DFT results

monoclinic ruthenium tetraphosphide, temperature: 600, bands: hse06, carriers: holes, doping: 19; strained cells' levels (r²SCAN, without spin-orbit coupling); holes' deformation potential 1.7 eV